Simulation summary

According to DFT-PBEsol, Ba-substituted rocksalt CaO (4 Ba_Ca per 16-f.u. cell) (one quasi-random cell, stress-free, space group P1, pseudocubic axes a ≤ b ≤ c) (remark: not checked against measurements; includes local shifts around the defects) has a mean polar displacement of Ca along a of 0.006 Å, a mean polar displacement of Ca along b of 0.048 Å, a mean polar displacement of Ca along c of 0.085 Å and an ionic polarization from formal charges of 11.4 μC/cm².